First-principles data

Task: estimate the HSE06 result for Au_Al in AlN (charge 0, spin 1, about C1 symmetry, nucleus: Al with 4 N at 1.88 to 1.90 Å, 3.12 Å from the atom with the most spin) (remark: the isotropic part lacks core polarization).
Answer: isotropic ²⁷Al hyperfine coupling a -6.98 MHz and axial ²⁷Al hyperfine coupling b (A∥ = a + 2b) 0.28 MHz